Crystal & Case & Method & Remark & Result \\
\hline
vacancy-compensated Sr-doped Pca2₁ HfO$_2$, Sr on 3.12% of cation sites and vacancies on 1.56% of O sites & (111)-oriented film, ε = +3% (biaxial), one Hf$_{31}$SrO$_{63}$ special quasirandom structure, monodomain, x1 along the long cell axis, x3 along P referenced to fluorite & r2SCAN meta-GGA & not checked against measurements & stiffness coefficient C11 58 GPa; stiffness coefficient C22 325 GPa; stiffness coefficient C33 312 GPa; stiffness coefficient C23 66 GPa; stiffness coefficient C13 -38 GPa; stiffness coefficient C12 5 GPa \\
SnCl$_2$ + SiH$_4$ → Sn(SiH$_3$)Cl + HCl (silylation, gas phase) & - & transition-state theory with Eckart tunneling on ωB97M-V//ωB97X-D3(BJ) & not checked against measurements & log10(k$_∞$/k$_{coll}$) at 100 °C -23.7; log10(k$_∞$/k$_{coll}$) at 200 °C -19.4; log10(k$_∞$/k$_{coll}$) at 300 °C -16.5; log10(k$_∞$/k$_{coll}$) at 400 °C -14.5 \\
amorphous In-Ga-O with In:Ga = 1:5 & Ga atom (bonded to 5 O; 3.91 Å from the defect) at interstitial H (charge +1; as a hydroxyl; nearest metals Ga at 2.3 Å, Ga at 2.4 Å, Ga at 2.5 Å, In at 3.1 Å and In at 3.2 Å) & r2SCAN meta-GGA & such values missed their lab check; a learned potential made the glass & ⁷¹Ga QCC (C_Q) -18.0 MHz; quadrupolar asymmetry parameter η$_Q$ 0.71 \\
gas-phase reaction MoCp(allyl)(CO)2 + H2 → MoCpH(CO)2 + propene & - & transition-state theory on PBE0-D3(BJ) & not checked against measurements; oxidative addition wasn't searched & log10(k′/s⁻¹), with k′ the pseudo-first-order rate constant at 100 Pa co-reactant and 200 °C -17.7; log10(k′/s⁻¹), with k′ the pseudo-first-order rate constant at 100 Pa co-reactant and 300 °C -13.9; log10(k′/s⁻¹), with k′ the pseudo-first-order rate constant at 100 Pa co-reactant and 400 °C -11.2 \\
gas-phase ion-pair formation e⁻ + CH2=CMeCOOMe → CH3C(CH2)CO⁺ + OCH3⁻ + e⁻ & parent molecule: methyl methacrylate & r2SCAN-D4//ωB97X-D3(BJ) & not checked against measurements & thermodynamic energy threshold E$_{thr}$ at 0 K 9.35 eV \\
Si(111):H with one H on every top-layer Si atom, plus 6.9 adsorbed H per nm² & reaction 1/2 H2(g) → H(surface), lateral cell area of 1.15 nm² & rev-vdW-DF2//r2SCAN+rVV10 & r2SCAN+rVV10 missed its lab check on metals; a rebuilt layer, which a real surface needn't reach & average reaction energy from zero to this coverage 0.14 eV; coverage-averaged reaction energy, 5.2 nm⁻² → this coverage 0.24 eV \\
Si monovacancy near the SiO$_2$/Si(001) interface (model 3) & 8.8 Å into the Si from interface 2, at a site bonded to 4 Si & HSE06 hybrid DFT & one site in one model; the defect moves or rebonds away from this site; the carrier is trapped on other atoms nearby & total spin magnetisation in charge state -2 0.00 μ_B; smallest Si-Si interatomic distance across the vacant site (charge state -2) 2.49 Å \\
low-density a-InGaZnO$_4$ model with ρ = 5.53 g·cm⁻³ & O atom (neighbours Zn at 1.88 Å (which has 3 O), Ga at 1.89 Å (4 O), Zn at 2.07 Å (4 O), Zn at 2.09 Å (4 O); 2.21 Å from the defect) at an O vacancy (charge +2; the missing O was bonded to 2 Ga and 3 Zn; nearest metals Zn at 2.1 Å, Ga at 2.2 Å, Zn at 2.4 Å, Zn at 2.4 Å and Ga at 2.8 Å) & r2SCAN with a full core hole & such values missed their lab check; a learned potential made the glass; includes a lasting rearrangement of the glass & E$_{onset}$(with defect) − E$_{onset}$(without defect) for the same atom's O K-edge absorption 0.05 eV; O K-edge XAS spectral centroid relative to that of the same atom in the absence of the defect -0.27 eV \\